{"formula": "bcc Fe", "sg": "Im-3m", "xc": "r²SCAN", "formation energy from the elements [eV per atom]": 0.00}
{"formula": "NaAgBr2", "sg": "R-3m", "xc": "HSE06", "calculated E_gap [eV]": 3.56}
{"formula": "LiBaPt(0001)", "sg": "P6_3/mmc", "xc": "PBE", "surface energy per unit area [J/m^2]": 0.52}
{"formula": "MoS2: monolayer MoS2 with 1 C and 1 H added, and 3 S removed, structure 37f6b7", "xc": "PBEsol", "energy change from the start [eV]": 1.02}
{"formula": "fcc nickel hydride", "case": "compare: elements", "xc": "LDA", "DFT-LDA atomic volume [Å^3/atom]": 6.00, "LDA formation energy [eV per atom]": -0.219, "experiment": "formation enthalpy -4.4 kJ/mol"}
{"formula": "ThNiAs2", "sg": "P4/nmm", "xc": "r²SCAN", "remark": "the magnetic order is undecided", "maximum magnetic moment on an individual atom [μ_B]": 0.24, "spontaneous magnetization [T]": 0.04, "unsigned degree of spin polarisation at EF [%]": 72, "magnetic energy difference ΔE = E_other − EFM (lowest-energy other order) [meV per magnetic atom]": 0.0}
{"formula": "Hf2N (dihafnium nitride)", "sg": "P-3m1", "case": "(01-11)-oriented surface", "xc": "r²SCAN", "surface energy per unit area [J/m^2]": 1.81}
{"formula": "BaZrCu4", "sg": "P6/mmm", "xc": "PBE", "total magnetic moment per atom [μB/atom]": 0.00}
{"formula": "Y2O3 (yttrium oxide)", "sg": "R-3c", "xc": "HSE06", "calculated direct gap Eg^dir [eV]": 6.16, "experiment": "Y2O3 (Ia-3): band gap 5.5 eV"}
{"formula": "Pd3US4", "sg": "Pm-3n", "xc": "r²SCAN+rVV10", "total magnetic moment per atom [μB/atom]": 0.31}
{"formula": "ordered AlSe0.5S0.5", "sg": "R3m", "xc": "optB88-vdW", "crystal density [g/cc]": 2.89}
{"formula": "Cs2Pd2Pt", "sg": "P-3m1", "xc": "r²SCAN", "crystal density [g/cc]": 5.45, "energy above the convex hull of competing phases [meV/atom]": -7, "atomization energy per atom [eV per atom]": 3.18, "electronic density of states at the Fermi level N(EF) [per eV per atom]": 0.51}